crystal, system, theory, remark, ⁶⁷Zn quadrupole coupling constant (C_Q) [MHz]
amorphous Ga-Zn oxide (Ga:Zn = 1:5), "Zn atom (bonded to 4 O; 2.57 Å from the defect) (the higher in coupling of 2 such) at interstitial H (charge +1; as a hydroxyl; nearest metals Zn at 2.3 Å, Zn at 2.3 Å, Zn at 2.5 Å, Zn at 2.6 Å and Zn at 2.6 Å)", LAK on r²SCAN geometries, such values missed their lab check; a learned potential made the glass, 32.3
a-GaZnO (Ga:Zn = 5:1), "Zn atom (bonded to 4 O; 2.34 Å from the defect) at interstitial H (charge +1; as a hydroxyl; nearest metals Ga at 2.3 Å, Zn at 2.3 Å, Ga at 2.7 Å, Ga at 3.0 Å and Ga at 3.6 Å)", LAK on r²SCAN geometries, such values missed their lab check; a learned potential made the glass, -16.4